Calculated properties

Calculations on NiGaO3 in P-1 with r²SCAN+U with the gap of HSE06, with independent particles yield a thin-film extinction coefficient (k) at λ = 193 nm of 0.95 and a thin-film refractive index (n) at λ = 193 nm of 1.56.

Calculations on MgCd4Te5 in I-4m2 with Boltzmann equation in r²SCAN+rVV10 yield a κ_L,max/κ_L,min at 300 K (r2SCAN, BTE) of 1.25, a minimum principal component of κ_ph(300 K) from the BTE at the r²SCAN level of 3.02 W/m·K, a mean relative phonon linewidth at 300 K (dispersion-corrected r2SCAN) of 2.2 % and a Tr(κ_L)/3 at 300 K from DFT (r2SCAN) and the Boltzmann transport equation of 3.52 W/m·K.